Within r2SCAN+rVV10, TbAgRb2Cl6 (Fm-3m, no. 225) (remark: 4f moments left out) is found to have a magnetic moment of 0.00 μ_B/atom.